PBEsol predicts that F substituting for O (site 1 of 3) in Li3MnO4 in Pmn21 (12.5% F) has a total spin magnetic moment of the cell of 5 Bohr magnetons and a largest single-site spin moment (m_max) of 2.240 Bohr magnetons.